DFT results

formula & symmetry & system & functional & Drude plasma frequency [eV] \\
\hline
CdIn & I41/a & - & r2SCAN, from the optical spectrum & 5.44 \\
ScSnS2 & R-3m & - & r2SCAN+rVV10, from the optical spectrum & 4.03 \\
Al1 B4 Be1 & No. 63 & - & r2SCAN, from the optical spectrum & 5.68 \\
Ac4 As1 S3 & No. 166 & - & r2SCAN, from the optical spectrum & 4.51 \\
Li2Cu5S5 & C2 & wavelength: 633, thickness: 10 & PBEsol, from the optical spectrum & 3.88 \\
KLiBa2Ag2Te6 & Pmmn & - & r2SCAN+rVV10, from the optical spectrum & 4.15 \\
K3C4S & P-3m1 & - & r2SCAN+rVV10, from the optical spectrum & 2.51 \\
Bi5 Li3 Ni1 Sr1 & No. 11 & - & r2SCAN, from the optical spectrum & 6.35 \\
C1 Ca1 Lu3 O3 & No. 214 & - & r2SCAN, from the optical spectrum & 3.64 \\
Bi1 Te4 Ti1 Y4 & No. 87 & wavelength: 633, thickness: 10 & r2SCAN, from the optical spectrum & 1.86 \\
Li8Cu3ZnGe4 & P-43m & - & r2SCAN+rVV10, from the optical spectrum & 5.92 \\
Ca3YO4 & Pm-3m & - & r2SCAN, from the optical spectrum & 4.13 \\